Calculated properties

Compound; Symmetry; System; Method; Remark; Highest-frequency Γ mode without LO–TO splitting [cm^-1]
BaLi₄N₂; I4₁/amd; -; GGA-PBE; without LO-TO splitting; 670
ordered Ta₀.₅Nb₀.₅N; P-6m2; -; GGA-PBEsol; without LO-TO splitting; 664
Cs2ClBr; R-3m; -; PET-OMAD-S (machine-learned potential); without LO-TO splitting; 112
Ga₅InSe₄S₂; Cm; -; PET-OMat-S+D3(BJ) (machine-learned potential); without LO-TO splitting; 317
Pb2SnS2Se; P3m1; -; GGA-PBE; without LO-TO splitting; 220
Bi₄AuSn₄Cu; C2; -; GGA-PBE; without LO-TO splitting; 134
ordered AlP₀.₂As₀.₈; R3m; -; MACE-MPA-0 (machine-learned potential); without LO-TO splitting; 408
ordered Cd₀.₅Zn₀.₅Cl₂; C2/m; -; PET-OMAD-S+D3(BJ) (machine-learned potential); without LO-TO splitting; 250
Al₂CuCo; P4/mmm; -; PET-OMat-S (machine-learned potential); without LO-TO splitting; 354
NbZr₂CN₂; Imm2; -; SevenNet-l3i5 (machine-learned potential); without LO-TO splitting; 574
TaHfSe₄; P2/m; -; DFT-LDA; without LO-TO splitting; 245
PtS₂; P-3m1; freestanding sheet, 2 layers; PET-OMat-S+D3(BJ) (machine-learned potential); without LO-TO splitting; 344
ordered MgCl₀.₅Br₁.₅; P2/m; -; PBE+D3(BJ); without LO-TO splitting; 322
CuZnSSe; P3m1; -; PET-OMat-S (machine-learned potential); without LO-TO splitting; 284
PdFe; R-3m; -; EAM (force field); without LO-TO splitting; 245
Al₃Ni₂Rh; C2/m; -; MACE-MPA-0 (machine-learned potential); without LO-TO splitting; 350
Zn5Se2Te3; R3m; -; PET-MAD-S 1.6 (machine-learned potential); without LO-TO splitting; 226
NiFe₂Mn; Pmmm; -; PET-OMat-S (machine-learned potential); without LO-TO splitting; 268
ordered In₀.₅Ga₀.₅Se; P-3m1; -; MACE-MPA-0+D3(BJ) (machine-learned potential); without LO-TO splitting; 260
Bi2Sb2Se3Te3; Cm; -; PET-MAD-S 1.6 (machine-learned potential); without LO-TO splitting; 184
ZnNiNb₃; I4mm; -; PET-OMat-S (machine-learned potential); without LO-TO splitting; 237
Sn2GeSi; R3m; -; GGA-PBEsol; without LO-TO splitting; 329
AlPtLa₂Si₂; Imm2; -; MACE-MPA-0 (machine-learned potential); without LO-TO splitting; 364
ordered Ba₀.₅Sr₀.₅F₂; R-3m; -; PET-MAD-S 1.6 (machine-learned potential); without LO-TO splitting; 305